Calculated properties

According to DFT-PBE, the Na6ZnSn2(010) surface (space group C2/m, no. 12) (thickness t = 8.2 Å) has a density of states N(E) averaged over approximately EF ± 0.2 eV of 0.397 states/eV per atom. According to DFT-PBE, MoFe2B4 (space group Immm, no. 71) has a magnetic moment of 0.2 μB per atom. According to PBE+D3, a two-dimensional crystal of Sn2SSe3 (space group Pm, no. 6) (1 ML) (remark: doubtful) has an ionization potential of 6.4 eV. According to SevenNet-l3i5 (machine-learned potential), the (110) facet of WP (tungsten phosphide) (space group I41md, no. 109) (thickness t = 6.8 Å) has a γ_surf of 1.8 J m-2. According to PET-OMat-S+D3(BJ) (machine-learned potential), a neutral Ga vacancy (next to 1 Ga and 3 S) in InGaSSe (space group P3m1) (32-atom cell, from the pure elements) has a ΔEf of 2.8 eV. According to DFT-PBEsol, the TaMoN(100) surface (space group P4/nmm, no. 129) (thickness t = 7.7 Å) has a mean nearest-neighbour distance of 2.096 angstrom, a slab thickness between the outermost nuclei of 6.154 angstrom and a minimum nearest-neighbour distance of 1.987 angstrom. At the TPSS level, a neutral Ag vacancy in AgYO2 (space group P63/mmc) (32-atom cell) shows a total spin magnetic moment of the cell of 1 μB and a maximum site-projected spin moment of 0.066 μB. At the MACE-MPA-0 (machine-learned potential) level, ZrTiO4 (zirconium titanate) (space group P21/m, no. 11) shows a mean atomic volume of 12 Å^3/atom.